Formula	Symmetry	Theory	Result
AgPdMoCl6	P21212	r2SCAN+U+rVV10	maximum local moment m_max 2.09 μ_B; magnetization 0.00 T; energy gain of the FM state over the most stable alternative spin configuration -89.6 meV per magnetic atom
Mo(OH)3	P1	r2SCAN+rVV10	ΔHf -1.32 eV per atom
RbMoF4	P4/mbm	r²SCAN	ΔHf -2.77 eV per atom
Sm2Pt2Cd	P4/mbm	r²SCAN	ΔHf -1.09 eV per atom
K2C2O5	C2	HSE	calculated band gap 6.84 eV
Cs3LuBr6	R-3	r2SCAN0	calculated Eg^dir 6.66 eV; crystal density 3.98 g cm⁻³; energy above the convex hull of competing phases 4 meV/atom
Na5LiO3	P2/c	GGA-PBE	crystal density 2.22 g cm⁻³; energy above the convex hull of competing phases 36 meV/atom; cohesive energy Ec 3.09 eV per atom
AgSr2AuO4	C2/m	HSE	calculated Eg^dir 3.05 eV; crystal density 7.21 g cm⁻³